Calculated properties

Zr4SiC2 in Cmcm, orthorhombic; PET-MAD-S 1.6 (machine-learned potential); K_0 147 GPa
MgRuO3 in P6322, hexagonal; r2SCAN; K_0 139 GPa